DFT results

Q: What does r2SCAN+U shifted to the HSE06 gap give for FeCr(PO4)2 (R3)?
A: The refractive index at 589 nm (E ⊥ c) is 1.85 and the refractive index n_c at 589 nm is 1.88.

Q: What does r2SCAN shifted to the HSE06 gap give for praseodymium copper oxide (Pr₂Cu₂O₅) (Pbam, No. 55)?
A: The refractive index at 589 nm for light polarized along a is 2.48, the RI at 589 nm (along b) is 2.37 and the refractive index n_c at 589 nm is 2.77.

Task: estimate the r2SCAN+rVV10 shifted to the HSE06 gap result for ordered Mg₀.₂₅Hg₀.₇₅Te (I-42m, No. 121).
Answer: refractive index at 589 nm (E ⊥ c) 3.56 and refractive index n_c at 589 nm 3.52

Q: What does r2SCAN+rVV10 shifted to the HSE06 gap give for C18H15FN2O2 (P-1)?
A: The n(589 nm) at 27° from the a axis is 1.66, the refractive index n at 9° from [010] (λ = 589 nm) is 1.79 and the refractive index (589 nm, 21° from c) is 2.03.

Task: estimate the r2SCAN+rVV10 shifted to the HSE06 gap result for C15H14N4O5 (P-1).
Answer: refractive index (589 nm, 23° from c) 1.55, n(589 nm) at 36° from the a axis 1.87 and refractive index n at 32° from [010] (λ = 589 nm) 2.18

Task: estimate the r2SCAN shifted to the HSE06 gap result for BiMgS₂Cl (C2/m, No. 12).
Answer: refractive index (589 nm, 33° from c) 2.49, n(589 nm) at 33° from the a axis 2.79 and RI at 589 nm (along b) 2.83

Task: estimate the r2SCAN+rVV10 shifted to the HSE06 gap result for KNaCdTe2 (I-4m2).
Answer: refractive index at 589 nm (E ⊥ c) 2.72 and refractive index n_c at 589 nm 2.93

Q: What does r2SCAN+rVV10 shifted to the HSE06 gap give for C₈H₉ClO₂ (Pnma, No. 62)?
A: The refractive index at 589 nm for light polarized along a is 1.75, the RI at 589 nm (along b) is 1.89 and the refractive index n_c at 589 nm is 1.74.